First-principles data

With r²SCAN, we obtain for N on Si's site near the interface of nitrided SiO2 on Si(001) (at a depth of 4.2 Å in the Si from interface 1) (remark: one site in one model; shallow levels aren't counted) a stable charge with the Fermi level at the VBM of Si of 0.00 e and a stable charge with the Fermi level at the CBM of Si of -1 e.